Crystal	Symmetry	Functional	Result
Au2Sc4O	I4/mmm	r²SCAN	principal EFG component Vzz at the Au site 27.5 ×10²¹ V/m²; asymmetry parameter of the electric field gradient at Au 0.00; absolute value of eQV_zz/h at the gold nucleus 364 MHz; highest nuclear quadrupole resonance frequency of gold 182 MHz
SnSb4Te7	P-3m1	r²SCAN+rVV10	principal EFG component Vzz at the Sn site 0.39 ×10²¹ V/m²
MnH2I5	P1	r²SCAN+U+rVV10 shifted to the HSE06 gap	direct absorption coefficient at 589 nm 16 per μm
Mg2Ga3CrS8	R-3m	r²SCAN + SOC	μ_orb of Cr (spins ∥ c) -0.017 μ_B; chromium orbital moment m_orb for S ∥ a -0.016 μ_B